Simulation summary

When the reaction TaH3(Cp)* → TaH3* + (Cp)* on N-terminated ε-TaN(10-11) is calculated with harmonic transition-state theory on rev-vdW-DF2 (remark: this method missed its lab check on barriers; a much lower path may exist; DFT didn't follow the whole path), the log10 of the forward rate constant in s⁻¹ (200 °C) is -5.3, the log10 of the forward rate constant in s⁻¹ (300 °C) is -2.1, the log10 of the forward rate constant in s⁻¹ (400 °C) is 0.2 and the log10 of the backward rate constant in s⁻¹ (300 °C, per site at unit coverages) is 4.4. When the isolated neutral Cr–Ru diatomic system (putative electronic ground state) is calculated with scalar-relativistic r2SCAN, the highest occupied orbital energy (0.25 Å apart) is -4.50 eV, the highest occupied orbital energy (0.3 Å apart) is -7.80 eV, the highest occupied orbital energy (0.35 Å apart) is -6.93 eV, the highest occupied orbital energy (0.4 Å apart) is -5.61 eV, the highest occupied orbital energy (0.45 Å apart) is -3.57 eV and the highest occupied orbital energy (0.5 Å apart) is -3.35 eV. We ran PBE0-D3(BJ) on r2SCAN+rVV10 geometries on the reaction B-N + NH3 → B-NH2 + H-N of one molecule with one B-N bond in non-crystalline SiBCN with 8 atom % H (represented by Si28B24N54C8H10) (min. found across such bonds) (remark: the same calculation in r2SCAN+rVV10 missed its lab check on reaction energies; the glass is a bond-switching model; this glass's gap and easiest reactions may be those of defects) and found that its reaction energy (from the free gas and the empty glass, negative if favourable) is -2.25 eV. When the reaction MoOF4 → MoOF3* + F* on amorphous TiO2 with 4.1 OH per 100 Å² of surface (cell footprint 1.46 nm², gas pressure set to 10 Pa) is calculated with transition-state theory on optB88-vdW//r2SCAN+rVV10 (remark: r2SCAN+rVV10 missed its lab check on sticking probabilities; a lower path may exist; one patch of a glass that a learned potential made; the product can fall back, so it assumes a further step that takes 1 s; with estimated vibrations), the log10 of the net rate per site in s⁻¹, ignoring competing reactions (150 °C) is -0.2, the log10 of the net rate per site in s⁻¹, ignoring competing reactions (250 °C) is -2.6, the log10 of the net rate per site in s⁻¹, ignoring competing reactions (350 °C) is -4.4 and the log10 of the net rate per site in s⁻¹, ignoring competing reactions (450 °C) is -5.7. We ran r2SCAN+rVV10 on AlCl3 on hydroxylated monoclinic HfO2(-111) with 2.3 terminal and 2.3 bridging OH per nm² (molecularly adsorbed at 0.76 per nm²) and found that its shortest bond from adsorbate Cl to surface Hf is 2.62 Å, its shortest bond from adsorbate Al to surface O is 1.81 Å and its largest change in Al-Cl bond length on adsorption is 0.184 Å. When a copper–zinc defect pair (Cu_i–Zn_Si) in diamond cubic silicon (energetically preferred configuration in each charge state) is calculated with HSE06 hybrid DFT (remark: the spin is unsure; a charge isn't stable at this strain), the transition level above the valence band top at -2% biaxial strain in the (001) plane in the most favourable orientation (+1/0) is -0.061 eV, the transition level above the valence band top at +2% biaxial strain in the (001) plane in the most favourable orientation (+1/0) is -0.118 eV and the transition level above the valence band top at -1% strain under uniaxial stress along [110] in the most favourable orientation (+1/0) is -0.032 eV. We ran HSE06 hybrid DFT on LaSn (Cmcm) (r2SCAN-relaxed structure, c < a < b) and found that its ballistic conductance per area (across the (111) plane) is 0.385 ×10¹⁵ S/m². When removal of the CH3C(O)CHC(CH2)O ligand from adsorbed Ru(CH3C(O)CHC(CH2)O) on Ru(10-15) to form Ru* + CH3C(O)CHC(CH2)O* is calculated with RPBE//rev-vdW-DF2 (remark: no saddle, and the path may rise further), the energy of the proposed path's top above the adsorbed reactant is 0.95 eV. When a Ga atom (bonded to 5 O; 3.84 Å from the defect) at interstitial H (charge +1; as a hydroxyl; nearest metals Ga at 2.5 Å, Ga at 2.5 Å, Zn at 2.5 Å, Zn at 2.5 Å and Ga at 2.6 Å) in a-GaZnO (Ga:Zn = 5:1) is calculated with r2SCAN meta-GGA (remark: not checked against measurements; a learned potential made the glass; includes a lasting rearrangement of the glass; without the cell's charged background, about 0.2 eV higher per unit of positive charge; with the core hole its sign may differ), the initial-state Ga 1s binding-energy shift (relative to its element's mean in the defect-free film) is 0.12 eV and the initial-state Ga 1s binding-energy shift (relative to the same atom without the defect) is 0.10 eV. When an ordered monolayer of the silanetriol C11H24O3Si (O-H* + R-Si(OH)3 → O-Si(OH)2R* + H2O, R = undec-10-enyl) on α-cristobalite SiO2(101) surface with 4.9 single silanol groups per nm² is calculated with optB88-vdW on rev-vdW-DF2 geometries (remark: not checked against measurements; the silanes aren't cross-linked; a small difference, which magnifies errors), the reaction energy per added molecule (on going from 2.45 to 4.90 per nm², negative if favourable) is -1.9 eV. We ran a mean-field microkinetic model on r2SCAN+rVV10//rev-vdW-DF2 (worse than guessing on published processes) on thermal ALD of Al3Ti on Al-terminated Al3Ti(110) from Ti(CH3)2Cp2, then AlH(CH3)2 (doses: 10 Pa for 2 s then 100 Pa for 10 s, with 5 s purges) (remark: this model missed its lab check; the model has no sink for the precursor's carbon, so any that stays limits growth; no growth of Al3Ti, with solid TiC favoured; that may be false, as this functional puts deposition too far uphill; the co-reactant alone keeps depositing its own metal; not yet steady) and found that its net Al growth per cycle (100 °C) is 0.011 atoms/nm² and its net Ti growth per cycle (100 °C) is 0.00 atoms/nm². When AlEt3 adsorbed on AlN(0001), with NH2 on three in four of the top Al atoms and NH3 on the rest (molecularly adsorbed at 1.00 per nm²) is calculated with r2SCAN+rVV10 (remark: the slab has an unscreened polarization field), the shortest bond from adsorbate Al to surface N is 2.11 Å and the largest change in Al-C bond length on adsorption is 0.044 Å. We ran r2SCAN+rVV10 on one Zr atom on free-standing pristine monolayer 1H-MoS2 (remark: this method missed its lab check; a lower state that displaces an atom of the sheet isn't counted) and found that its binding energy (at its deepest site, against the free atom, positive if bound) is 2.96 eV and its energy relative to bulk Zr (at its deepest site) is 3.00 eV. When the initial uptake of bis(tert-butylimido)bis(dimethylamido)molybdenum with no inhibitor on clean molybdenum (110) versus OH-terminated amorphous TiO2 (4.1 OH/nm²) (10 Pa precursor partial pressure) is calculated with transition-state theory on rev-vdW-DF2//r2SCAN+rVV10 (no better than guessing on published processes) (remark: this method missed its lab check on sticking probabilities; first steps on ideal surfaces, not a film's selectivity; one patch of a glass that a learned potential made; this approach missed its lab check on selectivity; uptake on Mo(110) may be too high), the log10 of the uptake rate on Mo(110) over that on TiO2 (150 °C) is 0.0 and the log10 of the uptake rate on Mo(110) over that on TiO2 (250 °C) is 0.7. When yttrium-doped Hf0.5Zr0.5O2, antipolar orthorhombic phase (Pbca), 6.25% of cation sites doped, 1.56% of oxygen sites vacant as compensation (ε_xx = ε_yy = +1% referred to the polar phase's (001) plane, this phase's own lowest-energy orientation, one SQS realization, Hf15Zr15Y2O63) is calculated with HSE06 on r2SCAN+rVV10 geometries (remark: not checked against measurements), the calculated band gap (counting any defect levels) is 5.07 eV. We ran HSE06 hybrid DFT on Al_Ta in the TaN(001)/m-HfO2(001)/TaN(001) stack (in the interfacial atomic layer of the electrode at interface 1, 4 N and 1 O nearest neighbours, areal density 7.5×10¹³ cm⁻²) (remark: one site in one model; unstable Bader basins) and found that its Bader charge of the Al atom is 2.46 e. We ran transition-state theory on r2SCAN+rVV10 on the reaction O-H* + Mo(PhEt)2 → O-Mo(PhEt)(PhEt·H)* (Mo(PhEt)2 = bis(ethylbenzene)molybdenum) at a full inhibitor layer of (dimethylamino)trimethylsilane (bound by SiMe3(NMe2) + H* → SiC3H9* + C2H7N; 2.7 per nm²) on amorphous Al2O3 with 7.2 OH per nm² (1.11 nm² cell, gas at 10 Pa) (remark: not checked against measurements; a spectator ligand has slipped on or left its metal; crowded by its periodic images; one patch of a glass that a learned potential made; the slab has a lower form; with estimated vibrations) and found that its Arrhenius activation energy of the reaction from the adsorbed state (250 °C) is 4.22 eV, its log10 of the prefactor of the reaction from the adsorbed state in s⁻¹ (250 °C) is 12.2, its log10 of the rate constant of the reaction from the adsorbed state in s⁻¹ (250 °C) is -28.5 and its log10 of the forward rate per site in s⁻¹, ignoring the reverse reaction (250 °C) is -35.8. We ran detailed balance with unit sticking on optB88-vdW//rev-vdW-DF2 on CH3CH2CH3 adsorbed on the Al/Rh termination of RhAl(110) (remark: the same calculation in rev-vdW-DF2 missed its lab check on binding energies) and found that its log10 of the desorption rate constant in s⁻¹ (200 °C) is 11.0, its log10 of the desorption rate constant in s⁻¹ (300 °C) is 11.6 and its log10 of the desorption rate constant in s⁻¹ (400 °C) is 12.1. We ran DD-r2SCAN + one-dimensional multiphonon theory with HSE06 coupling on interstitial titanium (Ti_i) in 4H-silicon carbide (P63mc) (overall spin moment 3 μB when the defect charge is +1, 2 μB when it is 0) (remark: the spin is unsure; from an extrapolated curve; such values missed their lab check badly, and real capture can be far faster) and found that its direct multiphonon capture cross-section at 300 K (electron capture at charge +1) is 6.1e-15 cm². When an asymmetric Σ3 (55-7)/(-1-13) [1-10] tilt boundary in diamond-cubic germanium is calculated with r2SCAN meta-GGA (remark: from thin grains and few k-points, so it can be tenths of an eV off; the two grains' band edges are offset, which narrows the gap; a lower structure may exist; may depend on the cell's size), the highest occupied level relative to the bulk valence band maximum is -0.13 eV and the lowest empty level relative to the bulk conduction band minimum is -0.06 eV. We ran detailed balance with unit sticking on r2SCAN+rVV10//rev-vdW-DF2 on SiH3CH3 adsorbed on the Si/Ti termination of Ti5Si3(0001) (remark: the same calculation in rev-vdW-DF2 missed its lab check on binding energies; run without spin, with rev-vdW-DF2's change with spin added; the program warned about an electronic state) and found that its log10 of the desorption rate constant in s⁻¹ (200 °C) is -10.9, its log10 of the desorption rate constant in s⁻¹ (300 °C) is -6.0 and its log10 of the desorption rate constant in s⁻¹ (400 °C) is -2.6. When the gas-phase reaction AlMe2(NHtBu) → AlMe2(NH2) + Me2C=CH2 is calculated with r2SCAN-D4//PBE0-D3(BJ) (remark: not checked against measurements), the activation enthalpy at 298 K (one step) is 288.5 kJ/mol. We ran r2SCAN meta-GGA on mercury impurity at the CSL Σ9 (221)[1-10] symmetric tilt boundary in fcc aluminum (Al substitutional site, 3.9 Å off the boundary plane, 1 solute/0.96 nm²) (remark: this method missed its lab check) and found that its segregation energy from a substitutional site in bulk Al (negative if bound) is -0.07 eV. When Si–vacancy pair on the Zr sublattice in ZrSi2 (zirconium disilicide) (Cmcm) is calculated with r2SCAN + transition-state theory with r2SCAN vibrations (remark: this method missed its lab check on diffusion in compounds; a lower path may exist), the log10 of the defect's own diffusion coefficient in cm²/s at 300 °C (along a) is -27.0. We ran r2SCAN+rVV10 on a CoAl(110)/Pca2_1-ZrO2(001)/CoAl(110) heterostructure under short-circuit boundary conditions (8 cation planes thick, CsCl-type CoAl strained to fit the film, abrupt single-domain model, polarization counted from cubic fluorite, at the interface that the polarization points toward) (remark: not checked against measurements; the electrode is strained by up to 6.5%; the film reconstructed here) and found that its distance from the film's outermost cations to the electrode's first plane is 2.45 Å, its buckling of the electrode's first plane is 1.00 Å, its Bader charge of the nearer half of the electrode is -1.05 e/nm², its mean Bader charge of the film's outermost O is -1.33 e and its greatest height of the film's O beyond its outermost cations is 0.48 Å. We ran HSE06 hybrid DFT on an Al atom (bonded to 4 N at 1.89 to 1.91 Å; 5.8 Å into the Al0.25Ga0.75N from the interface at the metal face (0001) of Al0.25Ga0.75N) in a stack of Si3N4 on the polar faces of Al0.25Ga0.75N (remark: one small model of the interface) and found that its intrinsic-atomic-orbital (IAO) charge of Al (ground state) is 1.08 e. We ran HSE06 on r2SCAN geometries on an O atom (bonded to 1 Ga and 2 Zn; 2.86 Å from the defect) at an O vacancy holding one H (charge -1; as H on metal; the missing O was bonded to 2 Ga and 1 Zn; nearest metals Ga at 1.6 Å, Ga at 1.7 Å, Zn at 2.1 Å, Zn at 2.6 Å and Zn at 3.5 Å) in a-GaZnO (Ga:Zn = 1:2) (remark: such values missed their lab check; a learned potential made the glass; metals trap two of the electrons, and in HSE06 such forms are almost never as stable as charge +1) and found that its quadrupole coupling C_Q of ¹⁷O is 5.33 MHz. We ran ωB97M(2)//PBE0-D3(BJ) on the gas-phase reaction Al(CH3CH(CH2)CH3)2(MeCp) → Al(CH3CH(CH2)CH3)(MeCp) + CH3CH(CH2)CH3 (remark: not checked against measurements) and found that its reaction enthalpy at 298 K is 315.0 kJ/mol. When gaseous AlS (name: aluminium monosulfide) is calculated with B2GP-PLYP-D3(BJ)//ωB97X-D3(BJ) (remark: not checked against measurements), the vertical ionization energy is 9.22 eV, the adiabatic ionization energy is 9.02 eV, the vertical electron affinity is 2.52 eV, the adiabatic electron affinity is 2.58 eV and the anion vertical detachment energy is 2.60 eV. We ran detailed balance with unit sticking on RPBE//rev-vdW-DF2 on AlCpCl2 adsorbed on Al-terminated γ-TiAl(110) (remark: the same calculation in rev-vdW-DF2 missed its lab check on binding energies) and found that its log10 of the desorption rate constant in s⁻¹ (200 °C) is 9.4, its log10 of the desorption rate constant in s⁻¹ (300 °C) is 10.8 and its log10 of the desorption rate constant in s⁻¹ (400 °C) is 11.7. When gaseous ZrClI (name: chloroiodozirconium) is calculated with CCSD(T)//ωB97X-D3(BJ) (remark: not checked against measurements; a ground state's spin is unsure; probably a little low, as the bonds to iodine come out too short), the anion vertical detachment energy is 1.65 eV. When the gas-phase dissociation FeCl(CO)4 → Fe(CO)4 + Cl is calculated with r2SCAN-D4//ωB97X-D3(BJ) (remark: not checked against measurements; a ground state's spin is unsure), the bond dissociation energy at 0 K is 3.07 eV.